Calculated properties

1. CrFeB4 (#191): PBEsol transverse acoustic velocity v_T in polycrystalline form 5.144 km/s, Debye temperature Θ_D from the average sound velocity 878.2 K
2. TiPt9Cu2 (I4/mmm), I4/mmm order with 67% unlike pairs: MACE-MPA-0 (machine-learned potential) transverse acoustic velocity v_T in polycrystalline form 2.174 km/s, Debye temperature Θ_D from the average sound velocity 294.6 K